First-principles data

monoclinic Ga₂S₃ (#9), Ge dopant on a S site (Ge_{S}) (site 1 of 3), on 1 of 24 sublattice sites by PBEsol → calculated widest gap near the Fermi level 0.710 eV; vs experiment: undoped Ga2S3 (Cc): band gap = 3.2 eV
CaPb₂O₅ (#2) by LDA+U → calculated band gap 0.46 eV
Mg5Zn (R32), Hg substituting for Zn, 1 in 8 by HSE06 (remark: doubtful) → density of states within about 0.4 eV of the Fermi level 0.283 states/eV per atom
ZrTaNi₄ (#216) by PET-OMat-S (machine-learned potential) → energy of formation -0.30 eV/atom